Simulation summary

## monoclinic GeTa₂O₇ (space group No. 14)
r2SCAN+rVV10 results
heat of formation: -2.73 eV per atom

## HfNbMoAu (space group P4/nmm)
r2SCAN meta-GGA results
heat of formation: -0.25 eV per atom

## triclinic La₂TiWS₆ (lanthanum titanium tungsten sulfide) (space group No. 2)
r2SCAN+rVV10 results
heat of formation: -1.79 eV per atom

## tetragonal Ba₂Sr₄ReTc₅O₁₈ (space group No. 139)
HSE06 hybrid DFT results
heat of formation: -2.25 eV per atom